{"compound": "tetragonal PTO", "space_group": "P4mm", "system": "Cu substitutional on Pb (Cu_Pb)", "method": "r2SCAN", "Q_Bader(Cu), q = +1 [e]": 1.27, "Q_Bader(Cu), q = 0 [e]": 1.12, "Q_Bader(Cu), q = -1 [e]": 0.75}
{"compound": "the gas-phase silylation Cu(P(CH3)3)(acac) + SiH4 → Cu(P(CH3)3)(SiH3) + Hacac", "system": "Hacac: acetylacetone (enol), acac: acetylacetonate", "method": "PW6B95-D3(BJ)//ωB97X-D3(BJ)", "remark": "not checked against measurements", "ΔH‡ (298 K, singlet path, vs. separated reactants) [kJ mol⁻¹]": 109.2}